Q: What does GAM give for Nb2VO6 (space group P4_2/mnm) (remark: not the ground state)?
A: The electronic density of states near the Fermi level (within about 0.4 eV) is 0.371 states/eV per atom, the degree of spin polarisation around EF is 75.53 % and the largest single-site spin moment (m_max) is 2.257 Bohr magnetons.

Task: estimate the PBEsol+SOC result for an Ir-for-Co substitution (Ir_Co) (site 3 of 5) in RuCo (space group P3m1) (x_Ir = 20%).
Answer: electronic density of states near the Fermi level (within about 0.4 eV) 1.121 states/eV per atom, total spin magnetic moment of the cell 5.171 Bohr magnetons, largest single-site spin moment (m_max) 1.507 Bohr magnetons and largest orbital moment magnitude on any atom 0.084 Bohr magnetons

Task: estimate the r2SCAN+rVV10 result for a Bi-for-As substitution (Bi_As) in YZrAs (space group P4/nmm) (1-in-8 replacement).
Answer: electronic density of states near the Fermi level (within about 0.4 eV) 0.721 states/eV per atom

Q: What does DFT (PBEsol) give for SrLaCoH6 (space group F-43m)?
A: The electronic density of states near the Fermi level (within about 0.4 eV) is 0.333 states/eV per atom and the degree of spin polarisation around EF is 11.68 %.

Q: What does OFR2 give for In substituting for V in C15 TaV2 (space group Fd-3m) (1 in 16)?
A: The electronic density of states near the Fermi level (within about 0.4 eV) is 0.985 states/eV per atom.

Task: estimate the DFT (r2SCAN) result for neutral antisite Cu on the Fe sublattice (Cu_Fe) in Ti2FePt2CuAl2 (space group P-4m2) (32-site supercell).
Answer: electronic density of states near the Fermi level (within about 0.4 eV) 0.462 states/eV per atom, degree of spin polarisation around EF 8.14 %, total spin magnetic moment of the cell 5.282 Bohr magnetons and largest single-site spin moment (m_max) 2.136 Bohr magnetons

Q: What does DFT-LDA give for NbW2MoS8 (space group Pmm2)?
A: The electronic density of states near the Fermi level (within about 0.4 eV) is 0.294 states/eV per atom.

Task: estimate the DFT (r2SCAN) result for an Au-for-Ir substitution (Au_Ir) (site 1 of 2) in Ru3Ir2 (space group P-6m2) (x_Au = 6.25%).
Answer: electronic density of states near the Fermi level (within about 0.4 eV) 0.884 states/eV per atom

Q: What does OFR2 give for a Mg-for-Ga substitution (Mg_Ga) (next to 3 N) in Ga4N3As (space group Cm) (1-in-16 replacement)?
A: The electronic density of states near the Fermi level (within about 0.4 eV) is 0.063 states/eV per atom.

Q: What does BEEF-vdW give for NdTl3 (space group Pm-3m)?
A: The electronic density of states near the Fermi level (within about 0.4 eV) is 1.533 states/eV per atom and the largest single-site spin moment (m_max) is 3.259 Bohr magnetons.

Task: estimate the MS0 result for a neutral vacancy on the Zr sublattice (V_Zr) in MgZr4N5 (space group I4/m) (30-site supercell).
Answer: electronic density of states near the Fermi level (within about 0.4 eV) 0.176 states/eV per atom

Task: estimate the HISS result for Si substituting for As in AsP (space group P21/m) (1 in 16).
Answer: electronic density of states near the Fermi level (within about 0.4 eV) 0.069 states/eV per atom

Task: estimate the hybrid DFT (HSE06) result for ordered Ta0.75Nb0.25C (space group Fmm2).
Answer: electronic density of states near the Fermi level (within about 0.4 eV) 0.616 states/eV per atom

Task: estimate the hybrid DFT (HSE06) result for neutral O in an interstitial position (O_i) in ZnAl (space group P4/nmm) (32-site supercell) (remark: doubtful).
Answer: electronic density of states near the Fermi level (within about 0.4 eV) 0.284 states/eV per atom

Task: estimate the HSE03 result for an In-for-Sn substitution (In_Sn) (next to 6 S) in NbSn2S5Se (space group P1) (1-in-8 replacement).
Answer: electronic density of states near the Fermi level (within about 0.4 eV) 0.167 states/eV per atom

Task: estimate the rev-vdW-DF2 result for HfZr2Se3Te3 (space group Cm).
Answer: electronic density of states near the Fermi level (within about 0.4 eV) 0.264 states/eV per atom

Task: estimate the DFT (r2SCAN) result for a neutral vacancy on the C sublattice (V_C) in cubic tantalum monocarbide (32-site supercell).
Answer: electronic density of states near the Fermi level (within about 0.4 eV) 0.306 states/eV per atom

Q: What does DFT (PBEsol) give for a Sn-for-Ge substitution (Sn_Ge) in CaRh6Ge3Sb (space group P-6m2) (1-in-9 replacement)?
A: The electronic density of states near the Fermi level (within about 0.4 eV) is 0.409 states/eV per atom.

Task: estimate the hybrid DFT (HSE06) result for Si substituting for Al in TiCu3Al2 (space group P63/mmc) (1 in 12).
Answer: electronic density of states near the Fermi level (within about 0.4 eV) 0.356 states/eV per atom

Q: What does r2SCAN+SOC give for Ba3In5 (space group P6_3/mmc)?
A: The electronic density of states near the Fermi level (within about 0.4 eV) is 0.483 states/eV per atom.

Q: What does DFT (r2SCAN) give for a neutral vacancy on the Cu sublattice (V_Cu) in Ir3Cu (space group P4/mmm) (32-site supercell)?
A: The electronic density of states near the Fermi level (within about 0.4 eV) is 0.806 states/eV per atom.

Task: estimate the DFT (PBEsol) result for Se substituting for Te (next to 2 Mo and 1 V) in V2WMoTe8 (space group Pmm2) (1 in 16).
Answer: electronic density of states near the Fermi level (within about 0.4 eV) 0.678 states/eV per atom, total spin magnetic moment of the cell 0.000 Bohr magnetons and largest single-site spin moment (m_max) 0.000 Bohr magnetons

Q: What does hybrid DFT (HSE06) give for a neutral Ga self-interstitial (Ga_i) in Y4PtGa3 (space group Cm) (32-site supercell)?
A: The electronic density of states near the Fermi level (within about 0.4 eV) is 0.495 states/eV per atom.

Task: estimate the DFT (r2SCAN) result for a K-for-La substitution (K_La) in La2ScPd4Sb3 (space group C222) (1-in-6 replacement).
Answer: electronic density of states near the Fermi level (within about 0.4 eV) 0.494 states/eV per atom